Computed values

Task: estimate the HSE06 result for substitutional Sn neighboring an interstitial H atom (Sn_Si–Hᵢ) in diamond cubic Si in Fd3̄m (total magnetic moment 0 μB for q = +1 and 1 μB for q = 0, metastable configuration at q = +1) (remark: one charge is never the lowest (negative U)).
Answer: mass-weighted displacement ΔQ between the charge states (+1/0) 2.29 amu^½ Å and largest displacement of an atom between the charge states (+1/0) 0.19 Å

Q: What does HISS give for a N-for-O substitution neighboring an O monovacancy (NO–VO) in InGaZnO₄ in P2/m (two O sites in an ordered cation arrangement, one with 2 Ga + 2 Zn neighbours (mean distance 2.03 Å), the other with 3 In + 1 Zn (mean distance 2.12 Å), net moment of 1 μB in charge state +2 and 0 μB in charge state +1, taking the metastable configuration of charge state +1) (remark: the pair isn't bound at some charges)?
A: The mass-weighted displacement ΔQ between the charge states (+2/+1) is 4.12 amu^½ Å and the largest displacement of an atom between the charge states (+2/+1) is 0.28 Å.

Q: What does r2SCAN give for Au on Hf's site in monoclinic HfO2 in P21/c (net spin 0 μB at charge -3 and 1 μB at charge -4) (remark: it has rearranged away from the named sites; one charge is never the lowest (negative U))?
A: The mass-weighted displacement ΔQ between the charge states (-3/-4) is 6.89 amu^½ Å and the largest displacement of an atom between the charge states (-3/-4) is 0.52 Å.

Task: estimate the HSE06 result for a Ge monovacancy in the vicinity of the Si₀.₇₅Ge₀.₂₅(001)/SiO₂ interface with Si₀.₇₅Ge₀.₂₅ epitaxially strained to Si (distance into Si₀.₇₅Ge₀.₂₅ from interface 1: 0.5 Å, first coordination shell of 1 Ge and 3 Si) (remark: one site in one model; one charge is only metastable; includes a wider rearrangement of the stack; a lower state of another sort isn't counted; this method missed its lab check; includes rebonding).
Answer: mass-weighted displacement ΔQ between the charge states (-1/-2) 18.4 amu^½ Å

Q: What does r2SCAN give for a Ge-for-N substitution (GeN) in wurtzite AlN in P6₃mc (net spin moment: 1 μB for charge +4, 2 μB for charge +3) (remark: one charge is never the lowest (negative U); an unsure charge correction)?
A: The mass-weighted displacement ΔQ between the charge states (+4/+3) is 4.96 amu^½ Å and the largest displacement of an atom between the charge states (+4/+3) is 0.52 Å.

Task: estimate the HSE06 result for H_i near the a-Al₂O₃/a-InGa₃Zn₂O₈ interface (on the a-InGa₃Zn₂O₈ side, 3.0 Å from interface 2, bonds: 1 O at charge +1, 1 Ga and 1 In at charge -1) (remark: one site in one model; one charge is only metastable; the glass itself may hold the carrier; not converged with the cell's size; its depth differs with its charge; this method missed its lab check; includes rebonding).
Answer: mass-weighted displacement ΔQ between the charge states (+1/-1) 16.5 amu^½ Å

Q: What does r2SCAN give for a Cr-for-Si substitution (CrSi) in 4H-SiC (k configuration on the Si sublattice, M(q = 0) = 2 μ_B, M(q = -1) = 3 μ_B)?
A: The mass-weighted displacement ΔQ between the charge states (0/-1) is 0.68 amu^½ Å and the largest displacement of an atom between the charge states (0/-1) is 0.09 Å.

Q: What does HSE06 give for an Os-for-Si substitution (OsSi) in β-Si₃N₄ in P6₃/m (total magnetic moment 1 μB for q = -1 and 0 μB for q = -2, metastable configuration at q = -2) (remark: one charge is never the lowest (negative U))?
A: The mass-weighted displacement ΔQ between the charge states (-1/-2) is 2.33 amu^½ Å and the largest displacement of an atom between the charge states (-1/-2) is 0.14 Å.

Q: What does HISS give for an interstitial H atom (Hᵢ) in ordered Hf₀.₅Zr₀.₅O₂ in Pc (net spin moment: 1 μB for charge 0, 0 μB for charge -1) (remark: one charge is never the lowest (negative U))?
A: The mass-weighted displacement ΔQ between the charge states (0/-1) is 5.74 amu^½ Å and the largest displacement of an atom between the charge states (0/-1) is 0.69 Å.

Task: estimate the DD-r2SCAN result for a S-for-O substitution (SO) in periclase (MgO) (net spin moment: 1 μB for charge +1, 0 μB for charge 0).
Answer: mass-weighted displacement ΔQ between the charge states (+1/0) 1.32 amu^½ Å and largest displacement of an atom between the charge states (+1/0) 0.13 Å

Q: What does HSE06 give for Ir on Al's site in α-Al2O3 in R-3c (net spin 1 μB at charge +1 and 0 μB at charge 0)?
A: The mass-weighted displacement ΔQ between the charge states (+1/0) is 0.88 amu^½ Å and the largest displacement of an atom between the charge states (+1/0) is 0.07 Å.

Task: estimate the HISS result for a vacancy of O next to a vacancy of O in β-Ga2O3 in C2/m (on the O site with 3 Ga neighbours at a mean 1.91 Å and the O site with 3 Ga neighbours at a mean 1.87 Å, net spin 0 μB at charge +2 and 1 μB at charge +1) (remark: one charge is never the lowest (negative U)).
Answer: mass-weighted displacement ΔQ between the charge states (+2/+1) 4.95 amu^½ Å and largest displacement of an atom between the charge states (+2/+1) 0.52 Å

Task: estimate the HSE06 result for a Re-for-Zr substitution (ReZr) in monoclinic ZrO₂ (net spin moment: 1 μB for charge -2, 0 μB for charge -3) (remark: one charge is never the lowest (negative U); the spin is unsure).
Answer: mass-weighted displacement ΔQ between the charge states (-2/-3) 7.59 amu^½ Å and largest displacement of an atom between the charge states (-2/-3) 0.90 Å

Q: What does HISS give for Se on O's site in alpha-quartz SiO2 in P3221 (net spin 1 μB at charge +1 and 0 μB at charge 0)?
A: The mass-weighted displacement ΔQ between the charge states (+1/0) is 1.78 amu^½ Å and the largest displacement of an atom between the charge states (+1/0) is 0.12 Å.

Q: What does HSE06 give for interstitial H near the interface of amorphous HfO2 on amorphous InGaZnO4 (0.3 Å into the amorphous HfO2 from interface 1, bonded to 1 O at charge +1, bonded to 1 In + 1 Zn at charge -1) (remark: one site in one model; one charge is only metastable; its depth differs with its charge; this method missed its lab check; includes rebonding)?
A: The mass-weighted displacement ΔQ between the charge states (+1/-1) is 12.2 amu^½ Å.

Q: What does HSE06 give for a vacant N site near the interface of SiO₂ on Si₃N₄ (site in the amorphous Si₃N₄ film, 0.7 Å off interface 1, CN = 3 (Si)) (remark: one site in one model; the defect moves or rebonds away from this site; this method missed its lab check; includes rebonding)?
A: The mass-weighted displacement ΔQ between the charge states (+1/-1) is 18.1 amu^½ Å.

Q: What does HSE06 give for a Bi-for-In substitution (BiIn) in bixbyite In₂O₃ (In site, CN = 6 (O), d_avg = 2.19 Å, M = 0 μB (q = +2), 1 μB (q = +1), metastable at q = +2)?
A: The mass-weighted displacement ΔQ between the charge states (+2/+1) is 1.57 amu^½ Å and the largest displacement of an atom between the charge states (+2/+1) is 0.12 Å.

Q: What does DD-r2SCAN give for a Ga monovacancy (VGa) in alpha-GaN (net spin moment: 3 μB for charge 0, 2 μB for charge -1) (remark: the spin is unsure)?
A: The mass-weighted displacement ΔQ between the charge states (0/-1) is 1.70 amu^½ Å and the largest displacement of an atom between the charge states (0/-1) is 0.12 Å.

Task: estimate the HSE06 result for H at an interstitial site near the interface between (11̄00)-oriented 4H-SiC and its SiO₂ overlayer (depth of 5.6 Å in amorphous SiO₂ from interface 2, 1 O neighbor(s) in charge state +1, 1 Si neighbor(s) in charge state -1) (remark: one site in one model; a metastable level; the H stays a proton, with its electrons on the stack's own atoms; this method missed its lab check; includes rebonding).
Answer: mass-weighted displacement ΔQ between the charge states (+1/0) 7.7 amu^½ Å

Q: What does HISS give for an Al-for-Si substitution (AlSi) in HfSiO₄ in I4₁/amd (net spin moment: 2 μB for charge +1, 1 μB for charge 0) (remark: the same atoms are lower as another defect)?
A: The mass-weighted displacement ΔQ between the charge states (+1/0) is 3.13 amu^½ Å and the largest displacement of an atom between the charge states (+1/0) is 0.20 Å.

Task: estimate the DD-r2SCAN result for a Pt-for-Si substitution (PtSi) in zinc-blende Si₀.₅Ge₀.₅ (ordered alloy, total magnetic moment 1 μB for q = +1 and 2 μB for q = 0) (remark: the same atoms are lower as another defect; the spin is unsure).
Answer: mass-weighted displacement ΔQ between the charge states (+1/0) 1.97 amu^½ Å and largest displacement of an atom between the charge states (+1/0) 0.08 Å